a normal As-As bond close to the interface between Al2O3 and the As-terminated In0.5Ga0.5As(001) surface (1.2 Å into the In0.5Ga0.5As from interface 1, the upper As-terminated (001) face of In0.5Ga0.5As against Al2O3, total charge 0, reaction: among the atoms of As-As + HCl, a step that breaks As-As and As-H and forms As-As and As-H) was studied in HSE06 (remark: one path at one site in one model; not checked against measurements), where its energy of reaction (final minus initial state) equals -0.76 eV.

Within BEEF-vdW on rescaled rev-vdW-DF2 geometries, subsurface interstitial P under the Si-terminated tetragonal WSi2(112) surface (1.2 P atoms/nm², most stable site up to 2.15 Å deep) (remark: the same calculation in rev-vdW-DF2 missed its lab check on pure metals; a host atom moved far off its site; metastable, as a structure with a displaced host atom lies over 1 eV lower) is found to have a reaction energy ΔE for PH3(g) → absorbed P + 3/2 H2(g) (ΔE < 0 exothermic) of 3.58 eV and a ΔE vs. P(ads) of 4.61 eV.

the reaction Mo(cyclo[CCHCHCHCH])(Cp)* → Mo(Cp)* + cyclo[CCHCHCHCH]* on Mo(111) was studied in RPBE//rev-vdW-DF2 (remark: this method puts whole depositions too far uphill; an adsorbate's ring lies on the surface, and has nearly left its metal), where its energy of reaction with all species adsorbed separately equals -0.76 eV.

Within DD-RSH-CAM, interstitial Fe in orthorhombic tantalum(V) nitride (remark: a lower state may be missing; less sure for a partly filled d or f shell; this method missed its lab check) is found to have a (2+/3+) thermodynamic transition level above the valence band edge of 0.76 eV and a (2+/3+) thermodynamic transition level below the conduction band edge of 1.55 eV.

Within HISS, the W–Hf complex (W_In–Hf_In) in IGZO in P2/m (ordered cation arrangement, In site with 6 O at 2.19 Å average plus In site with 6 O at 2.19 Å average, magnetization 1 μB in charge state +3, 2 μB in charge state +2, metastable geometry in charge state +2) (remark: the pair isn't bound at some charges; such values missed their lab check) is found to have a full width at half maximum of the emission band at 0 K for hole capture at charge +2 of 0.52 eV.

Within r2SCAN with HSE06 band edges, interstitial Pt in orthorhombic lead zirconate (under the most favourable growth conditions for the dopant, Δμ_Pt = 0 eV relative to the elemental phase) (remark: a lower state may be missing; not checked against measurements) is found to have an E_form at the VBM (q = -2) of 8.89 eV, an E_form at the VBM (q = -3) of 12.62 eV, an E_form at the VBM (q = -4) of 15.83 eV and a defect formation energy at mid-gap of 2.51 eV.

Within r2SCAN molecular dynamics, one impact of a neutral 25 eV O atom on pristine ruthenium (0001) surface (incident perpendicular to a 0 K slab, targeted 0.1 Å from the uppermost Ru atom, undeflected path passing 0.10 Å from a top Ru atom and 1.48 Å from one 2.0 Å below the top, depths positive below and negative above the uppermost host atom) (remark: the pseudopotentials make the closest collision's repulsion too high; one trajectory, not a mean) is found to have an instantaneous depth of the bombarding particle 0.5 fs into the trajectory of -3.06 angstrom, an instantaneous depth of the bombarding particle 4.1 fs into the trajectory of -2.43 angstrom, an instantaneous depth of the bombarding particle 7.6 fs into the trajectory of -1.80 angstrom, an instantaneous depth of the bombarding particle 11.9 fs into the trajectory of -1.11 angstrom, an instantaneous depth of the bombarding particle 12.5 fs into the trajectory of -1.08 angstrom and an instantaneous depth of the bombarding particle 17.8 fs into the trajectory of -1.64 angstrom.

inward diffusion of F at the Ni/Si-terminated NiSi(010) surface (axes b < a < c, 1.7 F atoms/nm², from its most stable site on the surface to that up to 2.15 Å deep) was studied in RPBE on rescaled rev-vdW-DF2 geometries (remark: not checked against measurements; the saddle leads to a state with a displaced host atom), where its E_a (overall, without ZPE) equals 4.05 eV.

Within rev-vdW-DF2 on r2SCAN+rVV10 geometries, the reaction B-O + CH3OH → B-OCH3 + H-O of one molecule with one B-O bond in B- and P-doped silica glass with B:P:Si = 3:2:14 (simulated as Si28B6P4O75) (attack on B in one BO3 unit, breaking a representative 1.36 Å bond to the O that bridges 1 B and 1 Si at 139°) (remark: the same calculation in r2SCAN+rVV10 missed its lab check on reaction energies; the glass is a bond-switching model) is found to have a ΔE_rxn (vs. free molecule + empty glass, negative = favourable) of -0.06 eV.

MeOH adsorbed on GaN(0001), with three F for every four top Ga atoms (coverage 0.95 per nm², intact) was studied in r2SCAN+rVV10 (remark: the slab has an unscreened polarization field; a bond of the surface opens), where its shortest bond from adsorbate O to surface Ga equals 1.92 angstrom, its O-H(ads)···F hydrogen bond length (shortest, H···F) equals 1.59 angstrom, its largest change in C-O bond length on adsorption equals 0.040 angstrom, its largest change in O-H bond length on adsorption equals 0.036 angstrom and its largest change in C-H bond length on adsorption equals -0.008 angstrom.

Within rev-vdW-DF2, 3-atom Cu cluster on the clean buckled-dimer Ge(100)-p(2×2) surface (most favorable adsorption geometry found, cluster unreacted with the surface) (remark: the same calculation in r2SCAN+rVV10 missed its lab check; an atom lies within the surface; may include a change of the surface itself; includes the cost of raising sunken adatoms to the surface) is found to have an island binding energy per atom with respect to well-separated adatoms (> 0 if bound) of -0.08 eV and a dissociation energy for loss of one atom as an isolated adatom of -0.05 eV.

Within r2SCAN ΔSCF on r2SCAN+rVV10 geometries, a Ta atom (bonded to 5 F, and to Co and Si of the surface) of intact adsorbed TaF5 on bare CoSi2(111), ending in a Si-Co-Si trilayer (coverage 0.91 per nm²) (remark: not checked against measurements; partly dissociated, with a bond stretched by over 18%; less sure for a transition metal in a compound) is found to have a shift in Ta 4f7/2 core ionisation energy (binding energy plus adsorbate-free surface work function) relative to tantalum attached to 5 F in TaF5 gas of -5.09 eV, a Ta 4f7/2 binding-energy shift excluding final-state relaxation, with the pre-adsorption surface work function added (reference: Ta bonded to 5 F in gas-phase TaF5) of -0.89 eV and a final-state (FS) term of the Ta 4f7/2 CLS (ref. Ta bound to 5 F in TaF5 gas, adsorbate-free surface WF added) of -4.20 eV.

Within r2SCAN molecular dynamics, the recoil ejection of AlF from the surface of initially clean Al(111) surface with F at a coverage of 3.6 × 10¹⁴ cm⁻² (single trajectory, E_recoil = 4.942 eV, whole-group kick of AlF (shared ligands counted) outward along the surface normal, 8 Al-Al + 1 F-Al anchoring bonds, Al depth 3.72 Å below the highest atom, 0.83 nm² cell at 0 K) is found to have a maximum restoring force on AlF of 2.67 eV/Å, an AlF rise at max. force of 1.01 angstrom, a polar angle of the AlF flight direction upon escape from the surface of 11 deg, a tangential translational energy of the AlF fragment as it breaks free of the surface of 0.01 eV, a rovibrational kinetic energy of AlF as it clears the surface of 0.52 eV and a kinetic energy in the slab upon escape of the AlF species of 0.70 eV.

Within HSE06, a near-interface O vacancy in HfO2/SiO2/strained Si0.5Ge0.5(001) (in-plane lattice constant of Si) (0.7 Å into the amorphous SiO2 from interface 1, the upper (001) face of Si0.5Ge0.5 against SiO2, total charge 0, reaction: Si-Si + H2O → Si-OH + H-Si) (remark: one path at one site in one model; not checked against measurements) is found to have a forward reaction barrier of 0.82 eV, a reverse activation energy of 2.10 eV and an energy of reaction (final minus initial state) of -1.28 eV.

An H atom (neighbours In at 1.79 Å (which has 5 O), Ga at 2.02 Å (5 O), Zn at 2.04 Å (4 O); nearest O at 2.37 and 2.41 Å) at an O vacancy with one H 3.8 Å away (charge 0; as H on metal; the missing O was bonded to 1 In and 2 Ga; the metals nearest to the vacant site are In at 1.5 Å, Ga at 1.8 Å, Zn at 2.3 Å, Ga at 2.8 Å and Zn at 3.7 Å) in amorphous In-Ga-Zn-O (In:Ga:Zn = 1:2:1) was studied in LAK on r2SCAN geometries (remark: a learned potential made the glass; this form is never the stable one in HSE06), where its s-like net spin within the atom's PAW radius equals 0.005 electrons.

potassium tantalate in Pm-3m (cubic perovskite, (110)[1-10] shear, remaining stress components relaxed) was studied in r²SCAN (remark: this method missed its lab check; in r2SCAN an instability sets in before the peak), where its theoretical strength in shear τ_th (first local maximum of the Cauchy stress) equals 32.4 GPa and its ratio of ideal shear strength to shear modulus equals 0.169.